## Ag2HgPbS2Te2 [Fmm2]
r²SCAN+SOC results
near-Fermi-level density of states (DOS, window half-width ≈ 0.2 eV): 0.261 states/eV per atom